r2SCAN+U run on Sr3FeTiO7 [I4mm] finished: 3d orbital population per Fe atom (occupied states) = 5.6, Fe 3d-band center vs. E_F (occupied states) = -6.27 eV, 3d orbital population per Ti atom (occupied states) = 1.9, Ti 3d-band center vs. E_F (occupied states) = -3.99 eV, 2p orbital population per O atom (occupied states) = 5.1, O 2p-band center vs. E_F (occupied states) = -2.79 eV
r²SCAN run on Au6GaAl2 [C2/c] finished: average atomic basin volume of gold from Bader analysis = 21.9 Å^3, average atomic basin volume of gallium from Bader analysis = 12.8 Å^3, average atomic basin volume of aluminum from Bader analysis = 6.6 Å^3
r2SCAN+rVV10 run on BaBS3 [P1] finished: elastic stiffness C11 = 48.5 GPa, elastic stiffness C12 = 19.8 GPa, elastic stiffness C13 = 21.1 GPa, elastic stiffness C22 = 58.9 GPa, elastic stiffness C23 = 18.1 GPa, elastic stiffness C33 = 60.7 GPa
r2SCAN+rVV10 run on Sb3SCl7 [Cm] finished: average net Bader charge per Sb atom = 1.59 e, average net Bader charge per S atom = -0.80 e, average net Bader charge per Cl atom = -0.57 e
r2SCAN+rVV10 run on KAmNb6Cl18 [R3] finished: volume = 24.4 A^3/atom
r²SCAN run on RhPd3Sn4 [Pm] finished: ħω_p = 4.37 eV, root-mean-square Fermi velocity = 7.39 ×10⁵ m/s, λ × ρ_0 = 19.9 ×10⁻¹⁶ Ω m², smallest intraband plasma frequency = 3.46 eV, ω_p,max = 5.00 eV, product of bulk resistivity and mean free path (ρ_0λ) along the optimal axis = 16.4 ×10⁻¹⁶ Ω m²
r²SCAN run on NaV5S8 [Cm] finished: main component V_zz of the EFG tensor at Na = -0.40 ×10²¹ V/m², Na quadrupolar asymmetry parameter η_Q = 0.16, Na quadrupolar coupling magnitude = 1.01 MHz, highest nuclear quadrupole resonance frequency of sodium = 0.506 MHz
r²SCAN run on CuAu8Si2 [Immm] finished: R(450 nm) = 61 %, R(550 nm) = 67 %, R(633 nm) = 69 %, R(650 nm) = 69 %
r²SCAN run on Y2MgRu [P4/mmm] finished: absorptive part of the interband relative permittivity at 3 eV = 9.4, absorptive part of the interband relative permittivity at 5 eV = 7.0
r2SCAN+rVV10 run on NaSc3Br8 [Cmc21] finished: 3d orbital population per Sc atom (occupied states) = 1.7, 4p orbital population per Br atom (occupied states) = 5.4, occupied Br 4p band centre relative to the VBM = -4.64 eV
r2SCAN+U shifted to the HSE06 gap run on NiSiF6 [P-31c] finished: E_onset (direct absorption, α = 1/μm) = 6.55 eV, theoretical absorption onset energy minus bandgap = 0.01 eV, E_onset (direct absorption, α = 10/μm) = 7.89 eV, α at 589 nm (direct transitions only) = 0.00 per μm, ideal PCE at 0.5 μm absorber thickness (direct transitions only) = 0.0 %
r²SCAN run on Nb2RhPt6 [C2/m] finished: closest Nb–Pt contact distance = 2.67 Å, nearest-neighbour Pt–Pt distance = 2.67 Å, closest Nb–Rh contact distance = 2.73 Å